DFT results

- Hf2W2NbN5 in Cm: PBE density of states N(E) averaged over approximately E_F ± 0.2 eV 0.300 states/eV per atom
- In2SSeTe, sheet: LDA density of states N(E) averaged over approximately E_F ± 0.2 eV 0.243 states/eV per atom
- ordered ReSe1.5Te0.5 in P3m1: PBE+D3(BJ) density of states N(E) averaged over approximately E_F ± 0.2 eV 0.787 states/eV per atom, near-E_F spin polarization 18.04 %, largest atomic spin magnetic moment 0.398 μB
- SnSi3C2Ge2 in Pmm2, biaxially strained by +3% in the (001) plane: GFN1-xTB (tight binding) (remark: doubtful: it relaxed to a cell whose proportions differ from the given one's by over 8%) density of states N(E) averaged over approximately E_F ± 0.2 eV 0.199 states/eV per atom, strain energy 14.99 meV atom⁻¹, average in-plane normal stress (+ tensile, − compressive) 4.820 GPa
- MoSn2Te6 in C2/m: LDA (VWN) density of states N(E) averaged over approximately E_F ± 0.2 eV 0.625 states/eV per atom
- MoNi in P4/mmm: LDA density of states N(E) averaged over approximately E_F ± 0.2 eV 1.107 states/eV per atom, average band velocity magnitude at E_F 3.928 10⁵ m/s, direction-averaged Drude plasma frequency 7.171 eV, ab-plane unscreened plasma frequency 7.677 eV, Drude plasma energy ħω_p along the c axis 6.032 eV, directionally averaged resistivity–mean free path product 5.266 10⁻¹⁶ Ω m²
- Heusler MnCo2Si in Fm-3m: r2SCAN density of states N(E) averaged over approximately E_F ± 0.2 eV 0.275 states/eV per atom, average band velocity magnitude at E_F 5.769 10⁵ m/s, near-E_F spin polarization 99.74 %, largest atomic spin magnetic moment 3.052 μB; vs measured: ordered moment 3.6 μB (L21, for Mn)
- Ti2PdNiSi4 in Pm, at 4.5 GPa: PBEsol density of states N(E) averaged over approximately E_F ± 0.2 eV 0.437 states/eV per atom